Simulation summary

titanium (10-11) (No. 191), 20.5 Å film
functional: PBEsol
DOS within ~0.2 eV of EF: 1.205 states/eV per atom

TiRhSi (100) (No. 62), 6.2 Å film
functional: PBEsol
DOS within ~0.2 eV of EF: 0.717 states/eV per atom

Ni2ZrGe2 (I4/mmm)
functional: HSE06
DOS within ~0.2 eV of EF: 0.373 states/eV per atom

ZrAu2Ga (No. 225)
functional: HISS
remark: doubtful
DOS within ~0.2 eV of EF: 0.263 states/eV per atom
mean magnitude of the group velocity on the Fermi surface: 9.249 10⁵ m/s

ScAu2Zn2Ga (No. 164)
functional: r2SCAN+SOC
DOS within ~0.2 eV of EF: 0.338 states/eV per atom

AuBi (No. 70)
functional: HISS
remark: doubtful
DOS within ~0.2 eV of EF: 0.361 states/eV per atom

Mo2CoB2 (100) (No. 71), 7.9 Å film
functional: HSE06
remark: doubtful: the cells may differ in a second way, such as a distortion that only some of them made, so their differences needn't come from the stated change
DOS within ~0.2 eV of EF: 0.491 states/eV per atom

WNi2 (110) (No. 71), 10.6 Å film
functional: v2-sregTM
DOS within ~0.2 eV of EF: 0.716 states/eV per atom

LaAgZn2 (001) (No. 62), 10.2 Å film
functional: HSE06
DOS within ~0.2 eV of EF: 0.581 states/eV per atom

PdAuIn2 (110) (No. 123), 9.4 Å film
functional: r²SCAN
DOS within ~0.2 eV of EF: 0.369 states/eV per atom

Ga2Sn2Bi (I4/mmm), (101) surface, 3.8 Å film
functional: TASK
DOS within ~0.2 eV of EF: 0.482 states/eV per atom

IrCuZnGa (I-4m2), (100) surface, 7.6 Å film
functional: HSE12
DOS within ~0.2 eV of EF: 0.263 states/eV per atom

ZrNb2C2, (100) film, about 10 Å thick (on the ordered crystal's own axes), with Si for the outermost C
functional: HISS
DOS within ~0.2 eV of EF: 0.330 states/eV per atom

MgVN2 (R-3m), (10-10) surface, 4.2 Å film
functional: mBEEF
remark: doubtful
DOS within ~0.2 eV of EF: 0.313 states/eV per atom
spin polarization near the Fermi level: -8.86 %
maximum local spin moment: 1.532 μ_B

Ba2Cu3O5 (No. 65)
functional: r²SCAN
DOS within ~0.2 eV of EF: 0.324 states/eV per atom

MgHf2Ni2 (100) (No. 127), 10.8 Å film
functional: rMS-RPBEl
DOS within ~0.2 eV of EF: 0.798 states/eV per atom